Computed values

We ran r²SCAN on an In atom (bonded to 6 O at 2.02 to 2.57 Å) in amorphous InGaZnO4 of low density (4.75 g/cm³) (defect-free, quenched sample 3) (remark: such values missed their lab check, which had only other elements; a learned potential made the glass) and found that its indium-115 quadrupolar coupling C_Q is -227 MHz and its quadrupole asymmetry parameter η is 0.41.
We ran transition-state theory on ωB97M-V//PBE0-D3(BJ) on the gas-phase reaction PMe3 + HF → PMe2F + CH4 (remark: not checked against measurements; the barrier from the reactants' complex may be much higher) and found that its log10 of the pseudo-first-order rate coefficient (s⁻¹) at 200 °C under 100 Pa of the co-reactant is -23.2, its log10 of the pseudo-first-order rate coefficient (s⁻¹) at 300 °C under 100 Pa of the co-reactant is -18.6 and its log10 of the pseudo-first-order rate coefficient (s⁻¹) at 400 °C under 100 Pa of the co-reactant is -15.3.
We ran binary-encounter-Bethe (BEB) theory on Hartree-Fock orbitals with an ωB97M-V threshold on gaseous ScMe2 (name: dimethylscandium) (remark: not checked against measurements; Hartree-Fock's electronic state may differ from DFT's) and found that its total electron impact ionisation cross-section at 50 eV is 10.7 Å², its total electron impact ionisation cross-section at 70 eV is 10.9 Å², its total electron impact ionisation cross-section at 100 eV is 10.4 Å², its total electron impact ionisation cross-section at 200 eV is 7.97 Å², its total electron impact ionisation cross-section at 500 eV is 4.58 Å² and its total electron impact ionisation cross-section at 1000 eV is 2.76 Å².
When the gas-phase dissociative ionization e⁻ + SiMe2(NEt2) → SiMe(NEt2) + CH3⁺ + 2 e⁻ is calculated with ωB97M-V//ωB97X-D3(BJ) (remark: not checked against measurements), the 0 K thermochemical limit for the reaction is 11.68 eV.
When InGaZnO4 (R3m) with Nb on 11.1% of the In sites (1.4×10²¹ cm⁻³) (crystal with Ga and Zn in separate layers, periodic array of neutral dopants, at the undoped r2SCAN lattice, site symmetry m, no spin-orbit coupling) is calculated with TASK on r2SCAN geometries (remark: not checked against measurements; another form is close in energy, and other methods may prefer it; dopant states pin the Fermi level, so the carrier count is an estimate), the mean energy of the third-lowest majority-spin Nb d level in the conduction band (above the valence band edge) is 3.75 eV, the bottom of the third-lowest majority-spin Nb d level in the conduction band (above the valence band edge) is 3.62 eV, the top of the third-lowest majority-spin Nb d level in the conduction band (above the valence band edge) is 3.82 eV, the filling of the third-lowest majority-spin Nb d level in the conduction band is 3.0 % and the share on Nb of the third-lowest majority-spin Nb d level in the conduction band is 77 %.
We ran ωB97M-V//ωB97X-D3(BJ) on the gas-phase dissociative electron attachment e⁻ + TiF4(NHMe2) → TiF4⁻ + HNMe2 (remark: not checked against measurements) and found that its 0 K thermochemical limit for the reaction is -0.81 eV.
When the reaction Mo(CO)6 → MoC6O6(NH2)* (in which the surface's Si-N bond parts, with what it took from the surface in brackets) at a full inhibitor layer of HCOOH (bound by HCOOH + NH2* → CHO2* + NH3; 4.3 per nm²), less one molecule per cell, on a-Si<sub>3</sub>N<sub>4</sub> surface bearing 4.3 NH<sub>2</sub> groups and 4.3 NH groups per nm² (1.16 nm² slab cell, gas phase at 10 Pa) is calculated with transition-state theory on rev-vdW-DF2//r2SCAN+rVV10 (remark: not checked against measurements; an unconfirmed saddle; its edge-sharing tetrahedra may be unusually reactive; one patch of a glass that a learned potential made; the slab has a lower form; with estimated vibrations), the log10 of the site-normalized net reaction rate in s⁻¹ at 150 °C, with competing channels neglected is -12.1, the log10 of the site-normalized net reaction rate in s⁻¹ at 250 °C, with competing channels neglected is -10.2 and the log10 of the site-normalized net reaction rate in s⁻¹ at 350 °C, with competing channels neglected is -9.0.
We ran r2SCAN+rVV10 on the band of the bend of CH bonded to C and Si (the lower in wavenumber of 2 such; one mode per cell) at the reacting site after the step C2H2(g) → C2H2* (at the two atoms of one dimer (bare Si and bare Si)) on otherwise H-covered 3C-SiC(001)-2×1 (1.5 nm² per periodic cell) (remark: the product may have lower forms) and found that its ν̃_harm is 737 cm⁻¹ and its ν̃_harm with H replaced by ²H is 598 cm⁻¹.